DFT results

a single layer of NbOI₂-type TiOI₂ (optimized from a polar starting geometry) was studied in PBEsol (remark: the same calculation in r2SCAN+rVV10 missed its lab check; rough, as the gap is nearly or fully closed), where its polar displacement of the metal atoms along the metal–oxygen chains equals 0.158 Å.